Calculated properties

## ordered AlSb0.5As0.5 (P-4m2), Pb replacing Al, an ordered alloy, with the pure elements as reservoirs
r2SCAN+rVV10 with HSE06 band edges results
remark: not checked against measurements
defect formation energy at mid-gap: 1.43 eV
most stable charge state with the Fermi level at midgap: 1 e

## rhombohedral Bi2Se3, Ag replacing Bi, with the pure elements as reservoirs
r2SCAN+rVV10 with HSE06 band edges results
remark: not checked against measurements
defect formation energy at mid-gap: 1.35 eV
most stable charge state with the Fermi level at midgap: -2 e

## rhombohedral LaAlO3, Bi replacing Al, with the pure elements as reservoirs
rev-vdW-DF2 with HSE06 band edges results
remark: not checked against measurements
defect formation energy at mid-gap: 9.69 eV
most stable charge state with the Fermi level at midgap: 1 e

## ordered AlSb0.125As0.875 (F-43m), Sn replacing As, an ordered alloy, on the 24g site with 4 Al neighbours at a mean 2.47 Å, with the pure elements as reservoirs
r2SCAN with HSE06 band edges results
remark: not checked against measurements
defect formation energy at mid-gap: 2.54 eV
most stable charge state with the Fermi level at midgap: 0.00 e

## ordered Mg0.125Zn0.875Se (F-43m), W replacing Zn, an ordered alloy, on the 4b site with 4 Se neighbours at a mean 2.47 Å, with the pure elements as reservoirs
rev-vdW-DF2 with HSE06 band edges results
remark: not checked against measurements
defect formation energy at mid-gap: 4.18 eV
most stable charge state with the Fermi level at midgap: 2 e

## ordered AlSb0.75As0.25 (P-43m), interstitial Cr, an ordered alloy, with the pure elements as reservoirs
r2SCAN+rVV10 with HSE06 band edges results
remark: a lower state may be missing; not checked against measurements
defect formation energy at mid-gap: 1.30 eV
most stable charge state with the Fermi level at midgap: 1 e

## galena (PbS) (Fm-3m), N replacing S, with the pure elements as reservoirs
rev-vdW-DF2 with HSE06 band edges results
remark: not checked against measurements
defect formation energy at mid-gap: 3.04 eV
most stable charge state with the Fermi level at midgap: -1 e

## cubic Sc2O3 (Ia-3), Ni replacing Sc, on the 8a site with 6 O neighbours at a mean 2.12 Å, with the pure elements as reservoirs
rev-vdW-DF2 with HSE06 band edges results
remark: not checked against measurements
defect formation energy at mid-gap: 7.42 eV
most stable charge state with the Fermi level at midgap: -1 e